Simulation summary

## amorphous Si3N4 terminated with 4.3 F atoms and 4.3 NH groups per nm², etch step ClF3(g) → ClF2 (on a further N) + F (on the site's own Si), with none of the surface's bonds parted (the first reaction of ClF3 near the Si-N back bond of (*N)SiF3; once the site has reacted with 2 HF), one Si whose initial neighbour distances are F 1.57, F 1.58, F 1.58, N 1.67 Å, in a 1.16 nm² cell
RPBE//r²SCAN+rVV10 results
remark: r2SCAN+rVV10 missed its lab check on barriers; another bond may react more easily; its edge-sharing tetrahedra may be unusually reactive; one patch of a glass that a learned potential made; one site of one small amorphous model; the surface is metastable, as it has a lower form
E_a (from the adsorbed state): 0.13 eV
saddle-point energy relative to the separated-reactant asymptote: -0.25 eV

## 4H-SiC, Ru interstitial defect, N↑ − N↓ equivalent to 0 μB at q = +2 and 1 μB at q = +1
r2SCAN results
remark: such values missed their lab check
emission linewidth at 0 K for hole capture by the +1 charge state: 0.39 eV

## reaction Pt(CH2CHCH2)2(g) + O3(g) → Pt(s) + 2 CH2CCH2(g) + O2(g) + H2O(g)
r²SCAN+rVV10//rev-vdW-DF2 results
remark: this method missed its lab check, putting depositions too far uphill
reaction energy without zero-point or thermal corrections: -2.26 eV
Gibbs free energy of reaction at 200 °C and 1 bar partial pressure of each gas: -3.99 eV
Gibbs free energy of reaction at 300 °C and 1 bar partial pressure of each gas: -4.32 eV
Gibbs free energy of reaction at 400 °C and 1 bar partial pressure of each gas: -4.65 eV

## cyclo[C(CF3)CHC(CF3)OSiO]* → SiOC(CF3)(CHC(CF3)(O))* over the (111)-oriented Cu surface
rev-vdW-DF2 results
remark: this method missed its lab check; only an estimate, as no saddle converged; the top lies below the separated reactants or products
forward barrier E_a,fwd, referenced to the adsorbed reactant: 0.84 eV

## the product complex of the gas-phase protolysis WH2Cp2 + HBr → WH2CpBr + CpH, singlet
ωB97X-D3(BJ) results
distance between the H and C atoms that become bonded in the reaction: 1.10 Å
hydrogen-carbon bond order from Mayer analysis for the bond that the reaction forms: 0.95

## monoclinic ZrO2 (P21/c), Nb on Zr's site next to interstitial F, charge -1, spin 1/2, about C1 symmetry, nucleus: Nb with 7 O at 1.97 to 2.39 Å, part of the defect and with the most spin
HSE06 results
remark: not checked against measurements; the sign means little, as η is near 1
C_Q(⁹³Nb): -74.2 MHz
EFG asymmetry parameter η: 0.97

## low-cristobalite SiO2(101) carrying 4.9 single (Q³) SiOH groups per 100 Å², reaction Al-O-H* + TiCl4 → Al-O-TiCl3* + HCl (next cycle's ligand exchange; following O-H* + AlMe3 → O-AlMe2* + CH4 and then O-AlMe2* + H2O → O-AlMe(OH)* + CH4 and then O-AlMe(OH)* + H2O → O-Al(OH)2* + CH4; the grafted Al is bonded to one O and one OH of the surface), 1.63 nm² supercell
RPBE//r²SCAN+rVV10 results
remark: r2SCAN+rVV10 missed its lab check on barriers; the starting surface has a lower form
activation energy E_a measured from the adsorbed state: 0.19 eV
saddle-point energy relative to the reactant asymptote: 0.36 eV
reverse barrier height measured from the adsorbed product state: 0.45 eV
overall E_a (max. rise from any state to a later state, incl. desorption): 0.36 eV

## Al3Sc (Pm-3m), Si on Sc's site at the antiphase boundary on (111), with a shift of 1/2[1-10], relative to its site in the bulk
RPBE on rescaled r²SCAN geometries (VASP) results
remark: not checked against measurements; the reference site may not be converged
site energy at 1.2 Å from the fault center with 11 Al and 1 Sc neighbors: -0.844 eV
site energy at 3.5 Å from the fault center with 12 Al neighbors: -0.247 eV

## wurtzite AlN (P63mc), Ta on Al's site, charge -1, spin 3/2, about Cs symmetry, nucleus: Al with 4 N at 1.86 to 1.95 Å, 2.93 Å from the atom with the most spin, mean of 2 alike
HSE06 results
remark: sensitive to the k-mesh; the isotropic part lacks core polarization
aluminum-27 A-tensor principal value closest to zero: -0.24 MHz
intermediate-magnitude principal component of A(²⁷Al): -1.59 MHz
largest-magnitude principal component of A(²⁷Al): 6.92 MHz

## InAlP2 (P-4m2) with Be on 3.12% of the In sites (3.4×10²⁰ cm⁻³), ordered alloy, periodic array of neutral dopants, at the undoped r2SCAN lattice, no spin-orbit coupling
r2SCAN results
remark: not checked against measurements
hole–dopant scattering potential (rms matrix element × cell volume) for states 0.48 Å⁻¹ apart and 0.17 eV from the band edge: 43 eV Å³

## *N2O → *N2 + *O on CH2CHCH2*-precovered Ir(111), 2.9 CH2CHCH2* nm⁻², surface cell area 1.03 nm²
harmonic transition-state theory on r²SCAN+rVV10//rev-vdW-DF2 results
remark: the same calculation in rev-vdW-DF2 missed its lab check on clean surfaces' barriers
log10 k_f(200 °C) in s⁻¹: 12.7
log10 k_f(300 °C) in s⁻¹: 12.8
log10 k_f(400 °C) in s⁻¹: 12.8
common logarithm of the rate constant of the back reaction in s⁻¹ per site, at 300 °C and unit coverages: -5.8
log₁₀ of the reaction probability per gas-surface collision at 300 °C, without blocking by the layer: 0.0

## a-In–Ga–Zn–O with cation ratio In:Ga:Zn = 1:1:4, O atom (bonded to 4 Zn; 3.41 Å from the defect) at an O vacancy (charge 0; the missing O was bonded to 1 In and 2 Zn; nearest metals Zn at 1.6 Å, Zn at 1.7 Å, In at 1.8 Å, Zn at 2.8 Å and In at 3.0 Å)
LAK on r²SCAN geometries results
remark: such values missed their lab check; a learned potential made the glass
C_Q(¹⁷O): 1.81 MHz

## hydroxylated monoclinic HfO2(-111) surface (2.3 terminal OH/nm², 2.3 bridging OH/nm²), surface Hf atom (bonded to 6 O, and to O of the adsorbate; 1.7 Å below the adsorbate-free surface's top heavy atom; one of 3 alike) beside intact adsorbed dicobalt hexacarbonyl tert-butylacetylene, coverage 0.76 × 10¹⁴ cm⁻²
HSE06 ΔSCF on r²SCAN+rVV10 geometries results
remark: its lab check passed, but had no case like this; its calibration, in a metal, may not carry over; less sure, as electrons probably drifted into a level that the hole pulls down; less sure for a transition metal in a compound
Hf 4f7/2 binding energy (referenced to the vacuum level of the adsorbate-free surface, calibrated to one measured line): 21.64 eV

## Ge, pair made of substitutional B and substitutional N, N↑ − N↓ equivalent to 0 μB at q = 0 and 1 μB at q = -1
r2SCAN results
remark: the pair isn't bound at some charges; from an extrapolated curve; such barriers missed their lab check, and real ones can be far lower
classical electron capture barrier at charge 0 from the configuration coordinate diagram: 0.03 eV
classical hole trapping barrier from configuration-coordinate potential energy curves, defect charge -1 before capture: 0.27 eV

## NH/TiN(111) (1 ML, bulk-continuation N sites), Cl atom (bonded to B; accepting 2 H bonds from N; one of 3 alike) of intact adsorbed BCl3, coverage 1.08 × 10¹⁴ cm⁻²
r²SCAN ΔSCF on r²SCAN+rVV10 geometries results
remark: its lab check passed, but had no case like this; an idealized termination
Cl 2p3/2 core-level binding energy (CLBE, Fermi-level reference, aligned to one measured peak): 199.11 eV

## an O vacancy with added 2 F near the interface of HfO2 on GaN(0001), 0.8 Å into the amorphous HfO2 from interface 1, the Ga face, (0001), of GaN against HfO2
r2SCAN results
remark: one site in one model; includes a wider rearrangement of the stack; not checked against measurements
passivation energy gain relative to 2 free F atoms (positive = bound), for charge 0 both with and without the added atoms: 11.12 eV
dissociation energy into 2 free F atoms, Fermi level at the CBM of GaN: 11.12 eV